SnO2 (space group I4/m), (100) surface, 5.3 Å film
functional: GGA-PBEsol
ionization energy: 6.91 eV
expt.: SnO2 (P42/mnm): ionisation energy = 8.6 eV

bulk Janus 3R-MoSSe, ultrathin sheet, 4L
functional: DFT-LDA
remark: doubtful
ionization energy: 5.97 eV

TiSiC2 (space group P63mc), (10-10) facet, film 14.0 angstroms in thickness
functional: GGA-PBEsol
ionization energy: 4.87 eV

PbFBr (space group P4/nmm), ultrathin sheet, 2L
functional: r2SCAN+rVV10
ionization energy: 7.41 eV

WSSe, neutral Se on the S site in a sheet, periodic cell with 36 atoms
functional: GGA-PBEsol
remark: doubtful
ionization energy: 5.82 eV

In2TeSe (space group P3m1), sheet, 3 layers
functional: SCAN
remark: doubtful
ionization energy: 5.58 eV

InGaAsBi (space group R3m), (11-20) facet, film 13.2 angstroms in thickness
functional: r2SCAN+D4
ionization energy: 4.55 eV

GaP (space group R-3m), (0001) surface, 6.4 Å film
functional: DFT-LDA
ionization energy: 5.02 eV
expt.: GaP (F-43m): ionisation energy = 6.01 eV